DFT results

Q: What does HSE06 (partly with r2SCAN force constants) + T-matrix and Boltzmann transport give for boron at an interstitial site in 4H-silicon carbide (4H polytype, charge +1, no free-carrier scattering, 1e20 defects/cm³) (remark: the same calculation in r2SCAN missed its lab check on dopants that give free carriers; the defect's scattering is probably a little low; from a small supercell, whose images affect the defect strongly)?
A: The mean phonon-defect scattering rate from the force-constant change alone (2 THz) is 0.062 ns⁻¹, the mean phonon-defect scattering rate from the force-constant change alone (3 THz) is 0.40 ns⁻¹, the mean phonon-defect scattering rate from the force-constant change alone (4 THz) is 1.9 ns⁻¹, the mean phonon-defect scattering rate from the force-constant change alone (6 THz) is 55 ns⁻¹, the mean phonon-defect scattering rate from the force-constant change alone (8 THz) is 96 ns⁻¹ and the mean phonon-defect scattering rate from the force-constant change alone (12 THz) is 83 ns⁻¹.

Q: What does PBEsol (partly with r2SCAN force constants) + T-matrix and Boltzmann transport give for oxygen at an interstitial site in cubic boron arsenide (neutral, 1e20 defects/cm³) (remark: the same calculation in r2SCAN missed its lab check; from a small supercell, whose images affect the defect strongly; rough, as an atom is too loosely held to be harmonic)?
A: The mean phonon-defect scattering rate from the force-constant change alone (1.5 THz) is 0.17 ns⁻¹, the mean phonon-defect scattering rate from the force-constant change alone (2 THz) is 54 ns⁻¹, the mean phonon-defect scattering rate from the force-constant change alone (3 THz) is 7.7 ns⁻¹, the mean phonon-defect scattering rate from the force-constant change alone (4 THz) is 29 ns⁻¹, the mean phonon-defect scattering rate from the force-constant change alone (6 THz) is 34 ns⁻¹ and the mean phonon-defect scattering rate from the force-constant change alone (8 THz) is 35 ns⁻¹.